First-principles data

At the rev-vdW-DF2 level, 1T-CrSe2 (+0.75% isotropic strain within the (0001) plane) shows an a-axis lattice constant of 3.514 Å, a unit-cell parameter c of 5.595 Å, a mass density of 5.828 g/cc, an average distance from each atom to its closest neighbor of 2.484 Å, a shortest Se–neighbor distance in the first coordination shell of 2.484 Å and a distance from Se to its farthest first-shell neighbor of 2.484 Å. Measurements on unstrained CrSe2 (octahedral coordination, P-3m1) find a = 3.399, c = 5.915 Å.
At the DFT-PBEsol level, RuZrSr2O6 (space group I4/m, tetragonal) (+0.8% [001] uniaxial strain) shows an a-axis lattice constant of 5.617 Å, a unit-cell parameter c of 8.137 Å, a mass density of 5.995 g/cc, an average distance from each atom to its closest neighbor of 2.112 Å, a shortest Zr–neighbor distance in the first coordination shell of 2.062 Å and a distance from Zr to its farthest first-shell neighbor of 2.080 Å.